- [Hf(C<sub>6</sub>H<sub>6</sub>O<sub>7</sub>)(H<sub>2</sub>O)<sub>5</sub>]²⁺ complex in water, dodecahedral, singlet, ligand bound by 1 alcohol OH and 2 carboxyl O, protonated at carboxyl O and coordinated alcohol O; ligand, in any protonation state: citrate: B3LYP-D4/C-PCM with 12 explicit outer waters d<sub>av</sub>(Hf–O_carboxyl) 2.151 Å, mean bond length from Hf to the ligand's alcohol OH 2.239 Å, mean Hf–O(aqua) distance 2.230 Å, number of solute–H···OH₂ hydrogen bonds to the outer waters 10, count of accepted hydrogen bonds from outer-sphere water 3
- aqueous [Hf(C2O4)2(H2O)4], square antiprismatic, singlet, ligand bound by 4 carboxyl O; ligand, in any protonation state: oxalate: B3LYP-D4/C-PCM with 12 explicit outer waters d<sub>av</sub>(Hf–O_carboxyl) 2.189 Å, mean Hf–O(aqua) distance 2.245 Å, number of solute–H···OH₂ hydrogen bonds to the outer waters 8, count of accepted hydrogen bonds from outer-sphere water 5